Calculated properties

compound; symmetry; case; theory; remark; electron effective mass [m_0]
zinc-blende BSb; -; -; DFT-LDA; -; 0.31
NaCu₂Br₃; Cmcm; -; AM05; -; 0.39
CdCl2; -; sheet; r2SCAN meta-GGA; -; 0.47
CdSnSi₂O₆; C2/c; +2.4% equibiaxial strain in (001); DFT (PBEsol); -; 1.81
CaSrZr₂O₆; Amm2; -; vdW-DF2; -; 0.84
cubic perovskite KNiF₃; Pm3̄m; +1.2% [110] uniaxial strain; PBE+U; doubtful; 2.30
MgGeO₂; Cmc2₁; -; DFT-LDA; -; 0.39
beta-Mg2P2O7; C2/m; +1.6% biaxial strain in the (001) plane; DFT (PBEsol); -; 0.46